| compound | symmetry | system | method | remark | result |
|---|---|---|---|---|---|
| Ge vacancy defect near the (001) Ge/HfO2 interface | - | in Ge, 7.5 Å from interface 1 (upper Ge(001) face in contact with HfO2), site coordinated by 4 Ge | HSE06 hybrid DFT | one site in one model | total spin magnetization in charge state -4 0.00 Bohr magnetons; closest Ge–Ge distance across the vacancy at charge -4 3.00 Å |
| otherwise H-terminated diamond(111) | - | reaction SiH3* → SiH2* + H* (decomposition of an adsorbed fragment; the group's H moves to a surface C atom that is two bonds from its site) at two neighbouring top atoms (C-SiH3 and bare C), in-plane supercell area of 0.88 nm² | r²SCAN+rVV10 | - | ZPVE correction to the barrier -0.07 eV; zero-point correction to the reaction energy 0.08 eV |
| ordered inverse spinel SnZn2O4 | P4122 | tungsten incorporated on the zinc sublattice (W_{Zn}), lattice site of multiplicity 4 and Wyckoff letter a, bonded to 6 O, bond lengths averaging 2.13 Å | DD-RSH-CAM | a lower state may be missing; spin-orbit coupling matters here, and is left out; less sure for a partly filled d or f shell; the host's gap may be too wide | (4+/3+) defect level above the top of the valence band 2.23 eV; (4+/3+) defect level below the bottom of the conduction band 2.55 eV; (3+/2+) defect level above the top of the valence band 3.16 eV; (3+/2+) defect level below the bottom of the conduction band 1.62 eV |
| SiHCl3 on hydroxylated rutile SnO2(110) (4.7 terminal OH, 4.7 bridging OH per nm²) | - | not dissociated, surface concentration 0.78E14 cm-2 | r²SCAN+rVV10 | not checked against measurements; depends on the slab's thickness | binding energy to the surface (negative if bound) -0.48 eV |
| tetragonal TiSrO3 | - | silver incorporated on the titanium sublattice (Ag_{Ti}), charge -2, spin 1/2, about Ci symmetry, nucleus: Ti with 6 O at 1.80 to 2.02 Å, 3.89 Å from the atom with the most spin, mean of 2 alike | HSE06 hybrid DFT | hardly checked against measurements for such a metal; some of the distortion may be the host's own | ⁴⁷Ti hyperfine matrix eigenvalue with the smallest absolute value -3.02 MHz; principal value of A(⁴⁷Ti) with the second-largest magnitude -3.07 MHz; largest-magnitude principal value of the ⁴⁷Ti hyperfine tensor -5.63 MHz; core correction A_1c to the isotropic ⁴⁷Ti HFCC 0.69 MHz |
| a bilayer of PtSSe (S-Pt-Se from the bottom) on SnS2 in AbC BcA stacking | - | sites lettered from the bottom, anions in capitals, strained to a common lattice | DFT-LDA | not checked against measurements | valence band edge referenced to the upper vacuum level -5.503 eV; CB edge position vs. top vacuum level -4.764 eV |
| ZnSnO3 in the amorphous state | - | one H2O molecule, solute at rest in its lowest-energy site in one amorphous cell, centred 2.42 Å from the nearest atom of the solute-free host, minimum solute–host separation r(H–O) = 1.71 Å | r²SCAN+rVV10 | a learned potential made the glass; for the intact gas, which may also react with the glass; the energy may include a settling of the glass; a lower site may be missing | 7th highest harmonic vibrational wavenumber of the guest in the rigid glass 330 cm-1; 8th highest harmonic vibrational wavenumber of the guest in the rigid glass 320 cm-1; 9th highest harmonic vibrational wavenumber of the guest in the rigid glass 280 cm-1 |
| amorphous indium-zinc oxide (1:2 In:Zn) | - | In atom (neighbours O at 2.03, 2.09, 2.11, 2.21 and 2.28 Å; nearest metal Zn at 2.92 Å), quenched sample no. 4, free of defects | r²SCAN ΔSCF | not checked against measurements; a learned potential made the glass | indium 3d core-level binding energy minus its mean value in the film without defects -0.04 eV |
| fluorinated m-HfO2(001) with 7.6 bridging F/nm² | - | F atom (bonded to Mo; F-Mo 1.80 Å; one of 2 alike) of intact adsorbed MoF6, θ = 0.95 nm⁻² | HSE06 ΔSCF on r²SCAN+rVV10 geometries | its lab check passed, but had no case like this; one of several forms of this termination; the surface is metastable, as it has a lower form; partly dissociated, with a bond stretched by over 18%; at best metastable, as a reacted form is lower; less sure, as electrons probably drifted into a level that the hole pulls down | E_B(F 1s) (adsorbate-free surface E_vac = 0, calibrated to one experimental line) 692.07 eV |
| TaN | P-6m2 | freestanding 1.3-nm-thick (0001)-oriented thin film, 9 atomic layers, Ta-terminated on both sides, ordered Cl adlayer of 6.7 atoms/nm² on the top surface, T = 300 K, transport along [11-20] | PBEsol + non-self-consistent spin-orbit coupling on rescaled r²SCAN geometries | not checked against measurements; a slightly lower magnetic state may exist; the adsorbed atoms are so close that they probably repel and overlap; for the clean film: functionals differ widely on its moments | fraction of the adsorbate-free film's ballistic conductance along the same lattice direction 0.552 |
| bare Ir(111) | - | band of the O-H stretch of OH bonded to two Ir (one mode per cell) at the reacting site before the step OH* → O* + H* (earlier: OH is adsorbed alone), 1.0 nm² cell | rev-vdW-DF2 | not checked against measurements | surface-normal component of the infrared intensity per cell 5.6 km/mol |
| CHNH2* fragmentation step giving NH2* + CH* on a RuAl(110) slab with an Al/Ru mixed termination | - | - | harmonic transition-state theory on r²SCAN+rVV10//rev-vdW-DF2 | the same calculation in rev-vdW-DF2 missed its lab check on barriers; the slab's lower magnetic state isn't used | log10 k_fwd (s⁻¹) at 200 °C 9.6; log10 k_fwd (s⁻¹) at 300 °C 10.3; log10 k_fwd (s⁻¹) at 400 °C 10.8; log₁₀(k_−1/s⁻¹), reverse step, per site with θ = 1 for each reacting adsorbate, T = 300 °C 2.2 |
| two WSSe layers sliding from AbA BcB to AbA CaC stacking, the top one S-W-Se and the bottom one Se-W-S from below | - | out-of-plane pressure of 4 GPa, stacking labeled bottom to top, anions in uppercase | DFT-LDA | not checked against measurements | in-plane lattice parameter a constrained to the monolayer value 3.191 Å; change in the electrostatic potential offset (upper vacuum plateau minus lower) 307.5 mV; out-of-plane 2D switchable polarisation (magnitude of ΔP_z/2) 1.361 pC/m; sliding barrier ΔE 45.60 meV per unit cell; sliding energy barrier per unit area 5.172 meV Å⁻²; maximum interlayer shear stress 1414 MPa |
| 4H-SiC | P63mc | niobium incorporated on the silicon sublattice (Nb_{Si}), 4H polytype, quasi-cubic Si site, q = -1, spin moment 2 μ_B, without phonon-carrier scattering, isotropic average | r²SCAN + T-matrix and Boltzmann transport | this method missed its lab check on dopants that give free carriers; the defect's scattering is probably a little low; leaves out scattering by the defect's spin or reorientation; rough, as its electronic state depends on the k-points | critical defect density n_c for a 10% loss of lattice thermal conductivity (LTC) at 300 K 1.6e+18 cm⁻³; critical defect density n_c for a 50% loss of lattice thermal conductivity (LTC) at 300 K 4.4e+19 cm⁻³ |
| 2×1-reconstructed (100) face of silicon with one hydrogen atom chemisorbed on every dimer atom | - | loss peak (mostly the Si-H stretch of SiH bonded to three Si) in the infrared difference spectrum (after less before, reacting groups only, field normal to the surface, 20 cm-1 line width) of the step Si-H* + Ru(EtCp)(dmpd) → Si-Ru(EtCp)* + Hdmpd (dmpd = 2,4-dimethylpentadienyl), in-plane cell area of 1.2 nm² | r²SCAN+rVV10 | not checked against measurements; the product may have lower forms | I_IR lost per cell (one line of equal height) 110 km/mol |
| AlGa7As8 | F-43m | iron interstitial (Fe_{i}), chemically ordered alloy | HSE06 hybrid DFT | a lower state may be missing; spin-orbit coupling matters here, and is left out; less sure for a partly filled d or f shell; a charge may not be stable; this method missed its lab check | (2+/1+) defect level above the top of the valence band 0.11 eV; (2+/1+) defect level below the bottom of the conduction band 1.37 eV |